Computed values

With HSE03, we obtain for Bi2VSbO8 in P-1 (remark: doubtful: it includes the strain energy of another functional's geometry) an energy of mixing from BiSbO4 and BiVO4 in the C2/c structure of 11.41 meV/atom.